Simulation summary

| compound | symmetry | case | theory | remark | smallest-magnitude principal component of A(²⁷Al) [MHz] | intermediate-magnitude principal component of A(²⁷Al) [MHz] | largest-magnitude principal value of the ²⁷Al hyperfine tensor [MHz] |
|---|---|---|---|---|---|---|---|
| θ-alumina | - | oxygen divacancy (V_O–V_O), charge +1, spin 1/2, on the O site with 3 Al at a mean 1.83 Å and the O site with 3 Al at a mean 1.79 Å, about C1 symmetry, nucleus: Al with 5 O at 1.83 to 1.96 Å, 3.23 Å from the atom with the most spin | HSE06 | this charge is never the stable one; the isotropic part lacks core polarization | 27.9 | 28.1 | 38.1 |
| wurtzite AlN | P63mc | Na on Al's site, charge -1, spin 1/2, about Cs symmetry, nucleus: Al with 4 N at 1.88 to 1.90 Å, 4.57 Å from the atom with the most spin, mean of 2 alike | HSE06 | the isotropic part lacks core polarization | -0.79 | -0.80 | 3.28 |